Q: What does TASK give for Sn on In's site near the interface of amorphous Al2O3 on amorphous In3GaZn2O8 (2.4 Å into the amorphous In3GaZn2O8 from interface 1, at a site bonded to 5 O) (remark: one site in one model; shallow levels aren't counted)?
A: The stable charge across the gap of amorphous In3GaZn2O8 is 1 e.